Simulation summary

* C2HfSi in P3m1, No. 156: r2SCAN meta-GGA unit-cell edge length a 3.298 Å, unit-cell edge length c 22.19 Å, volumetric mass density 7.330 g/cc, avg. NN distance r_NN 1.980 Å
* C6Si5Zr in R3, No. 146: rev-vdW-DF2 calculated bandgap 1.1 eV
* F6Fe3O6Sb4 in I-43m, No. 217: PBE+U unit-cell edge length a 8.410 Å
* C8Si7Ta in R3m, No. 160: DFT (PBEsol) (remark: doubtful: it includes the strain energy of another functional's geometry) enthalpy of formation -0.1 eV per atom
* Sc4InN5 in I4/mmm: DFT (PBE) (remark: without LO-TO splitting) maximum zone-center phonon frequency (no LO-TO splitting) 617 cm⁻¹
* Pd-Mn compound Pd3Mn in Pm-3m, No. 221, lattice parameters set to Ni3Mn values: DFT (PBEsol) N(E) within ~0.2 eV of E_F 0.970 states/eV per atom, spin polarization ratio near the Fermi energy 41.99 %, maximum local spin moment 3.343 μB [observed: unstrained Pd3Mn (phase not stated): ordered moment 4 μB (for Mn, neutron diffraction)]
* tantalum vanadium nitride (TaVN2) in P-6m2, No. 187, (10-10) in-plane biaxial strain of +1.2%: DFT (PBEsol) (remark: doubtful) N(E) within ~0.2 eV of E_F 0.084 states/eV per atom
* PbGe in F-43m, +2.25% biaxial strain in the (110) plane, other dimensions held: DFT-LDA N(E) within ~0.2 eV of E_F 0.213 states/eV per atom, mean carrier speed at the Fermi energy 7.455 10⁵ m/s
* V6O13 in C2/m, -0.5% biaxial strain in the (001) plane: DFT (PBE) longest center-to-vertex distance in the O coordination polyhedron 2.086 Å, strain component in the direction normal to (001) 0.513 %
* wurtzite aluminum nitride in P6_3mc, No. 186, uniaxial strain ∥ [11-20]: -0.75%: MACE-MPA-0+D3(BJ) (machine-learned potential) energy relative to the unstrained structure 0.559 meV/atom, σ_uniaxial (tensile > 0) -2.339 GPa
* cesium sodium copper selenide (CsNa2CuSe2) in P4mm, No. 99: HSEsol calculated bandgap 1.3 eV
* ordered Mg0.75Zn0.25O in Cmmm, No. 65, (001) in-plane biaxial strain of -1%: MACE-MPA-0 (machine-learned potential) atomic volume 10 Å3/atom